otherwise H-saturated Si(110) surface, band of the bend of SiH bonded to three Si (4 modes per cell) at the reacting site after the step H2O(g) → OH* + H* (at two bonded surface atoms (bare Si and bare Si)), A_cell = 1.3 nm² by r²SCAN+rVV10 (remark: the product may have lower forms) => harmonic vibrational frequency of the band's lowest mode 614 cm-1, highest harmonic normal-mode frequency within the band 657 cm-1